Simulation summary

LDA run on GeTiO4 [Cmmm], (100) surface, 13.0 Å film finished: computed minimum direct band gap = 1.435 eV